The reaction O-HfCl3* + iPrOH → O-HfCl2(OiPr)* + HCl (co-reactant's ligand exchange; following O-H* + HfCl4 → O-HfCl3* + HCl; the grafted Hf is bonded to one O and one OH of the surface) on hydroxylated α-cristobalite SiO$_{2}$(101) with 4.9 single silanols per nm² (lateral cell area of 1.63 nm²) was studied in r2SCAN+rVV10, where its ZPE contribution to the surface reaction barrier E$_{a}$, referenced to the adsorbed reactant equals -0.11 eV, its ZPE contribution to the saddle-point energy relative to the separated reactants equals -0.04 eV, its zero-point vibrational energy (ZPVE) correction to the adsorption energy of the reactant before it reacts equals 0.07 eV and its zero-point correction to ΔE$_{rxn}$, from the separated reactants to the separated products equals -0.11 eV.
Within r2SCAN+rVV10, the etch step (*GeF)(*Si)2SiF + HF(g) → (*Si)2SiF2 + *GeHF (HF breaking the Si-Ge dimer bond) on Si0.5Ge0.5(100)-(2×1), with one F on each dimer atom (at the Si that starts bonded to F at 1.60, Si at 2.35, Si at 2.36 and Ge at 2.47 Å, whose 2.47 Å bond breaks, 1.22 nm² cell) (remark: one random arrangement of the alloy) is found to have a zero-point contribution to the activation barrier measured from the adsorbed reactant of -0.08 eV, a vibrational zero-point correction to the saddle-point energy relative to the infinitely separated reactants of 0.00 eV, a zero-point vibrational energy (ZPVE) correction to the pre-reaction adsorption energy of 0.08 eV and a ZPE(product) − ZPE(separated reactants) of 0.04 eV.
The reaction Si2H6(g) + H* → SiH3* + SiH4(g) (exchange with a surface group; the molecule's Si atom gives one of its own H atoms to the leaving group, and takes the surface's) at a surface Si atom on hydrogen-covered silicon (110) surface (lateral cell area of 1.25 nm²) was studied in r2SCAN+rVV10, where its ZPE contribution to the surface reaction barrier E$_{a}$, referenced to the adsorbed reactant equals -0.04 eV, its ZPE contribution to the saddle-point energy relative to the separated reactants equals -0.02 eV, its zero-point vibrational energy (ZPVE) correction to the adsorption energy of the reactant before it reacts equals 0.02 eV and its zero-point correction to ΔE$_{rxn}$, from the separated reactants to the separated products equals 0.00 eV.
The ligand transfer F* + SiCl4 → Cl* + SiFCl3, which hands Cl to a top Ga atom (originally bonded to 5 F) on GaF$_{3}$(01-12), fivefold site (A = 2.01 nm² per surface cell) was studied in r2SCAN+rVV10, where its zero-point energy contribution to the activation energy from the adsorbed state equals 0.00 eV, its change in zero-point energy from the separated reactants to the transition state equals 0.02 eV, its ΔZPE_ads (before reaction) equals 0.02 eV and its change in zero-point energy from the separated reactants to the separated products equals 0.01 eV.
Within r2SCAN+rVV10, the reaction Hf(NMe2)4 → Hf(NMe2)3* + NMe2* (dissociative adsorption) on bare bixbyite In2O3(111) (1.78 nm² cell) (remark: the saddle covers only a later part of the step) is found to have a ZPE contribution to the surface reaction barrier E$_{a}$, referenced to the adsorbed reactant of -0.02 eV and a ZPE contribution to the saddle-point energy relative to the separated reactants of -0.02 eV.
Within r2SCAN+rVV10, the reaction O-H* + AlMe3 → O-AlMe2* + CH4 (first ligand exchange) on amorphous InGaZnO$_{4}$ with 6.9 OH groups per square nanometer (lateral cell area of 1.16 nm²) (remark: one patch of a glass that a learned potential made) is found to have a ZPE contribution to the surface reaction barrier E$_{a}$, referenced to the adsorbed reactant of -0.11 eV, a ZPE contribution to the saddle-point energy relative to the separated reactants of -0.03 eV, a zero-point vibrational energy (ZPVE) correction to the adsorption energy of the reactant before it reacts of 0.08 eV and a zero-point correction to ΔE$_{rxn}$, from the separated reactants to the separated products of 0.04 eV.
Within r2SCAN+rVV10, the etch step (*N)2(*NH)SiF + HF(g) → (*N)(*NH)SiF2 + *NH (HF breaking the Si-N back bond (to *N), with a neighbouring group of the surface as the proton's relay) on β-Si$_{3}$N$_{4}$(0001) surface with 6.0 NH$_{2}$ and 6.0 NH groups per nm² (A = 1.50 nm² per surface cell) is found to have a zero-point energy contribution to the activation energy from the adsorbed state of -0.04 eV, a change in zero-point energy from the separated reactants to the transition state of 0.01 eV, a ΔZPE_ads (before reaction) of 0.05 eV and a ZPE(product) − ZPE(separated reactants) of 0.12 eV.
Within r2SCAN+rVV10, the reaction Mg (adatom) + Ga (top layer) → Mg (top layer) + Ga (adatom) (an adatom's exchange into the top layer) on clean GaSb(110) (1.58 nm² cell) is found to have a zero-point correction to the activation barrier of -0.01 eV and a zero-point vibrational contribution to the energy of reaction of -0.01 eV.
Within r2SCAN+rVV10, the reaction O-H* + HfCl4 → O-HfCl3* + HCl (first ligand exchange) on TiN(111), with a full layer of O in the places of the next N, and H on one O in three (lateral cell area of 0.93 nm²) is found to have a ZPE contribution to the surface reaction barrier E$_{a}$, referenced to the adsorbed reactant of -0.12 eV, a ZPE contribution to the saddle-point energy relative to the separated reactants of -0.10 eV, a zero-point vibrational energy (ZPVE) correction to the adsorption energy of the reactant before it reacts of 0.02 eV and a zero-point correction to ΔE$_{rxn}$, from the separated reactants to the separated products of -0.13 eV.
The reaction N (adatom) + As (top layer) → N (top layer) + As (adatom) (an adatom's exchange into the top layer) on AlAs(110) clean surface (lateral cell area of 1.36 nm²) was studied in r2SCAN+rVV10, where its zero-point correction to the activation barrier equals -0.02 eV and its zero-point vibrational contribution to the energy of reaction equals 0.02 eV.
The reaction O-H* + Hf(NMe2)4 → O-Hf(NMe2)3* + HNMe2 (first ligand exchange) on 4H-SiC(0001), with one OH on each top Si atom (0.98 nm² cell) was studied in r2SCAN+rVV10 (remark: on the hexagonally stacked one of this polytype's two terraces), where its ZPE contribution to the surface reaction barrier E$_{a}$, referenced to the adsorbed reactant equals -0.07 eV, its ZPE contribution to the saddle-point energy relative to the separated reactants equals -0.06 eV and its zero-point vibrational energy (ZPVE) correction to the adsorption energy of the reactant before it reacts equals 0.01 eV.
The reaction Al (second layer) + Ge (top layer) → Al (top layer) + Ge (second layer) (direct exchange between the top two layers; the two bonded atoms swap places directly, with no adatom or vacancy to help) on clean germanium (001) surface with a 2×1 reconstruction (lateral cell area of 2.56 nm²) was studied in r2SCAN+rVV10 (remark: its electronic state is in doubt), where its zero-point correction to the activation barrier equals -0.04 eV.
The reaction HfCl4 → HfCl3* + Cl* (dissociative adsorption) on bare Ge(100) showing the p(2×2) buckled-dimer structure (lateral cell area of 1.28 nm²) was studied in r2SCAN+rVV10, where its ZPE contribution to the surface reaction barrier E$_{a}$, referenced to the adsorbed reactant equals 0.00 eV, its ZPE contribution to the saddle-point energy relative to the separated reactants equals 0.02 eV, its zero-point vibrational energy (ZPVE) correction to the adsorption energy of the reactant before it reacts equals 0.02 eV and its ZPE contribution to the overall reaction energy, from the separated reactants to the product equals 0.02 eV.
The reaction N2H4 → NHNH2* + H* (dissociative adsorption) on bare Ir(111) facet (lateral cell area of 1.02 nm²) was studied in r2SCAN+rVV10, where its ZPE contribution to the surface reaction barrier E$_{a}$, referenced to the adsorbed reactant equals -0.21 eV, its ZPE contribution to the saddle-point energy relative to the separated reactants equals -0.11 eV, its zero-point vibrational energy (ZPVE) correction to the adsorption energy of the reactant before it reacts equals 0.10 eV and its ZPE contribution to the overall reaction energy, from the separated reactants to the product equals -0.05 eV.
The reaction W(CO)6 → W(CO)5* + CO* (dissociative adsorption) on bare Ru(0001) facet (lateral cell area of 1.01 nm²) was studied in r2SCAN+rVV10, where its zero-point correction to the activation barrier (from an intermediate) equals -0.01 eV, its ZPE contribution to the saddle-point energy relative to the separated reactants equals -0.09 eV, its zero-point vibrational energy (ZPVE) correction to the adsorption energy of the reactant before it reacts equals -0.07 eV and its ZPE contribution to the overall reaction energy, from the separated reactants to the product equals -0.09 eV.
The reaction MoO2Cl2 → MoO2Cl* + Cl* (dissociative adsorption) on bare Cu(100) facet (lateral cell area of 1.01 nm²) was studied in r2SCAN+rVV10, where its ZPE contribution to the surface reaction barrier E$_{a}$, referenced to the adsorbed reactant equals -0.01 eV, its ZPE contribution to the saddle-point energy relative to the separated reactants equals -0.01 eV, its zero-point vibrational energy (ZPVE) correction to the adsorption energy of the reactant before it reacts equals 0.00 eV and its ZPE contribution to the overall reaction energy, from the separated reactants to the product equals -0.01 eV.
Within r2SCAN+rVV10, the reaction B (adatom) + Si (top layer) → B (top layer) + Si (adatom) (an adatom's exchange into the top layer) on clean Si$_{0.75}$Ge$_{0.25}$(001)-(2×1) strained to Si (−1.0%) (lateral cell area of 2.36 nm²) (remark: one random arrangement of the alloy) is found to have a zero-point correction to the activation barrier of -0.03 eV and a zero-point vibrational contribution to the energy of reaction of -0.01 eV.
Within r2SCAN+rVV10, the reaction SiH3CH3(g) → SiH2CH3* + H* (dissociative adsorption) at the two atoms of one dimer (bare Si and bare Si) on bare Si$_{0.75}$Ge$_{0.25}$(001)-2×1 surface (lateral cell area of 2.41 nm²) (remark: one random arrangement of the alloy) is found to have a ZPE contribution to the surface reaction barrier E$_{a}$, referenced to the adsorbed reactant of -0.02 eV, a ZPE contribution to the saddle-point energy relative to the separated reactants of 0.01 eV, a zero-point vibrational energy (ZPVE) correction to the adsorption energy of the reactant before it reacts of 0.03 eV and a ZPE contribution to the overall reaction energy, from the separated reactants to the product of 0.04 eV.
The etch step Cl2(g) → Cl (on 1 Hf and 1 O) + Cl (on 1 Hf) (Cl2 breaking its Cl-Cl bond) on m-HfO$_{2}$(-111), clean surface (A = 1.31 nm² per surface cell) was studied in r2SCAN+rVV10 (remark: the saddle covers only a later part of the step), where its zero-point energy contribution to the activation energy from the adsorbed state equals 0.01 eV and its change in zero-point energy from the separated reactants to the transition state equals 0.04 eV.
The reaction CBr4(g) → CBr3* + Br* (dissociative adsorption; CBr3 goes to the As atom and Br to the Ga atom) at two bonded surface atoms (bare Ga and bare As) on clean GaAs (111)A substrate with the (2×2) surface structure (lateral cell area of 1.66 nm²) was studied in r2SCAN+rVV10, where its ZPE contribution to the surface reaction barrier E$_{a}$, referenced to the adsorbed reactant equals -0.03 eV, its ZPE contribution to the saddle-point energy relative to the separated reactants equals -0.02 eV and its zero-point vibrational energy (ZPVE) correction to the adsorption energy of the reactant before it reacts equals 0.01 eV.
The reaction O-Zr(NEtMe)3* + H2O → O-Zr(NEtMe)2(OH)* + HNEtMe (co-reactant's ligand exchange; following O-H* + Zr(NEtMe)4 → O-Zr(NEtMe)3* + HNEtMe; the grafted Zr is bonded to two O of the surface) on hydroxylated monoclinic ZrO$_{2}$(-111) with 4.5 bridging OH/nm² (lateral cell area of 1.33 nm²) was studied in r2SCAN+rVV10, where its ZPE contribution to the surface reaction barrier E$_{a}$, referenced to the adsorbed reactant equals -0.10 eV, its ZPE contribution to the saddle-point energy relative to the separated reactants equals 0.03 eV, its zero-point vibrational energy (ZPVE) correction to the adsorption energy of the reactant before it reacts equals 0.13 eV and its zero-point correction to ΔE$_{rxn}$, from the separated reactants to the separated products equals 0.06 eV.
The etch step HBr(g) → Br (on 3 Ag) + H (on 3 Ag) (HBr breaking its H-Br bond) on bare Ag(111) (1.15 nm² cell) was studied in r2SCAN+rVV10, where its zero-point energy contribution to the activation energy from the adsorbed state equals -0.09 eV, its change in zero-point energy from the separated reactants to the transition state equals -0.11 eV, its ΔZPE_ads (before reaction) equals -0.02 eV and its ZPE(product) − ZPE(separated reactants) equals 0.00 eV.
Within r2SCAN+rVV10, the reaction SiHCl3(g) → SiHCl2* + Cl* (dissociative adsorption; SiHCl2 goes to the Sn atom and Cl to the Si atom) at the two atoms of one dimer (bare Si and bare Sn) on otherwise H-covered Si(001)-2×1 (2.36 nm² cell) is found to have a ZPE contribution to the surface reaction barrier E$_{a}$, referenced to the adsorbed reactant of -0.01 eV, a ZPE contribution to the saddle-point energy relative to the separated reactants of 0.00 eV, a zero-point vibrational energy (ZPVE) correction to the adsorption energy of the reactant before it reacts of 0.01 eV and a ZPE contribution to the overall reaction energy, from the separated reactants to the product of 0.02 eV.